DFT results

crystal	system	method	remark	binding energy (positive if bound) relative to interstitial F 7.0 Å into the amorphous InGaZnO4 (Fermi level at the VBM of amorphous InGaZnO4) [eV]
N on O's site with added F near the interface of amorphous SiO2 on amorphous InGaZnO4 (model 2)	6.4 Å into the amorphous InGaZnO4 from interface 1	HSE06	one site in one model; includes a wider rearrangement of the stack; an unsure charge correction; a nearby site is lower; a lower state of another sort isn't counted; not checked against measurements	-1.43